First-principles data

1. SiOCH, modeled as methylated amorphous SiO₂ with 2.8 Si-CH₃ and 1.4 OH per nm², reaction O-H* + Zr(NMe2)4 → O-Zr(NMe2)3* + HNMe2 (Zr(NMe2)4 = tetrakis(dimethylamido)zirconium), 1.45 nm² periodic slab, gas held at 10 Pa: transition-state theory on r2SCAN+rVV10 (remark: this method missed its lab check on sticking probabilities; an upper limit; no saddle was found; one patch of a glass that a learned potential made; the slab may have a lower form) log10 of the net rate per site in s⁻¹, ignoring competing reactions (150 °C) 4.2, log10 of the net rate per site in s⁻¹, ignoring competing reactions (250 °C) 4.1, log10 of the net rate per site in s⁻¹, ignoring competing reactions (350 °C) 4.1, log10 of the net rate per site in s⁻¹, ignoring competing reactions (450 °C) 4.1